Calculated properties

formula & space group & case & theory & remark & result \\
\hline
monoclinic HfO2 & P21/c & Al on Hf's site next to S on O's site, charge +3, on the O site with 3 Hf at 2.04 to 2.14 Å, atom: Al with 5 O at 1.83 to 2.00 Å, 1 S at 2.30 Å and 2 Hf at 2.76 to 2.83 Å, part of the defect & DFT (r2SCAN) & - & QTAIM atomic charge of Al in the ground state 2.48 e \\
β-Si$_3$N$_4$(10-10) slab terminated by 4.5 NH$_2$ and 4.5 NH per square nanometer of surface & - & Al atom (bonded to 3 Cl, and to 2 N of the surface) of intact adsorbed AlCl3, 0.76 nm⁻² coverage & r2SCAN on r2SCAN+rVV10 geometries & - & atoms-in-molecules (AIM) charge on Al in the ground state 2.42 e; Bader charge of Al with the core hole (hole charge included) 2.60 e; change in adsorbate Bader electron population from the ground state to the core-hole state (overestimates electron transfer) 0.30 \\
rhombohedral LaAlO3 & R-3c & F on O's site next to N on O's site, charge 0 & DFT (r2SCAN) & - & Bader atomic charge at a single Al site (distance to defect centre: 3.1 Å) 2.52 e; Bader atomic charge at a single O site (distance to defect centre: 3.4 Å) -1.56 e; La Bader charge averaged over 2 atoms located 3.5 Å from the center of the defect 2.10 e; Bader atomic charge at a single La site (distance to defect centre: 3.6 Å) 2.16 e; Bader atomic charge at a single O site (distance to defect centre: 3.7 Å) -1.56 e; Bader atomic charge at a single O site (distance to defect centre: 3.9 Å) -1.56 e \\
Ir(111) surface with a 1/4 ML (2×2) oxygen overlayer in fcc hollow sites & - & Al atom (bonded to C and 2 Cl, and to O of the surface) of intact adsorbed AlMeCl2, 0.98 nm⁻² coverage & r2SCAN on r2SCAN+rVV10 geometries & at best metastable, as a reacted form is lower & atoms-in-molecules (AIM) charge on Al in the ground state 2.35 e; Bader charge of Al with the core hole (hole charge included) 2.52 e; change in adsorbate Bader electron population from the ground state to the core-hole state (overestimates electron transfer) 0.41 \\
bare AlN(10-10) & - & surface Al atom (bonded to 3 N, and to I of the adsorbate; 0.1 Å below the adsorbate-free surface's top heavy atom) beside reacted SiH2I2 (split into H2ISi (on Al and N) and I (on Al)), coverage 1.08 per nm² & r2SCAN on r2SCAN+rVV10 geometries & other products may be lower & atoms-in-molecules (AIM) charge on Al in the ground state 2.36 e; Bader charge of Al with the core hole (hole charge included) 2.48 e \\
hydroxylated alpha-phase Al$_2$O$_3$ (0001) with 15.3 × 10¹⁴ bridging OH groups per cm² & - & Al atom (bonded to 3 C, and to O of the surface) of intact adsorbed Al(iBu)3, 0.73 nm⁻² coverage & r2SCAN on r2SCAN+rVV10 geometries & - & atoms-in-molecules (AIM) charge on Al in the ground state 2.31 e; Bader charge of Al with the core hole (hole charge included) 2.33 e; change in adsorbate Bader electron population from the ground state to the core-hole state (overestimates electron transfer) 0.16 \\
hexagonal La2O3 & P-3m1 & Al on La's site next to Si on La's site, charge -1, atom: Al with 4 O at 1.76 to 1.81 Å, part of the defect & DFT (r2SCAN) & - & QTAIM atomic charge of Al in the ground state 2.45 e \\
hexagonal NbSi$_2$ & P6$_2$22, hexagonal & point defect $\mathrm{Al_{Si}}$ & DFT (r2SCAN) & - & QTAIM atomic charge q(Al) 1.25 e; local magnetic moment on Al 0 Bohr magnetons; relaxation volume ΔV$_{rel}$ 2.9 Å3; nearest Al–Si separation 2.57 Å; nearest Al–Nb separation 2.67 Å \\